AM05 run on ScZn2Te3H in P-6m2, (11-20) surface plane, thickness t = 5.8 Å finished: EA = 4.37 eV
LDA run on CdHgSTe in R3m, (11-20) surface plane, thickness t = 6.6 Å finished: EA = 4.35 eV
r2SCAN run on monoclinic ZrO2 in P21/c, (010) surface plane, thickness t = 13.1 Å finished: EA = 1.24 eV; vs experiment: ZrO2 (phase not stated): electron affinity = 2.5 eV
HSE06@PBE run on ordered Cd0.75Zn0.25Se in P3m1, (11-20) surface plane, thickness t = 8.4 Å finished: EA = 3.92 eV